Computed values

With PBEsol ΔSCF on r2SCAN+rVV10 geometries, we obtain for a Sb atom (in HIOSb; bonded to O and I, and to O of the surface) of the adsorbed product of the step O-SbI2* + H2O → O-SbI(OH)* + HI (earlier: SbI3 binds at O-H and loses I as HI) on α-cristobalite SiO2 (101) with silanol number αOH = 4.9 nm⁻² (single silanols) (θ = 0.61 nm⁻²) (remark: its lab check passed, but had no case like this; its calibration, in a metal, may not carry over; the product may have lower forms; less sure, as electrons probably drifted into a level that the hole pulls down) an EB(Sb 3d5/2) (adsorbate-free surface E_vac = 0, calibrated to one experimental line) of 536.73 eV.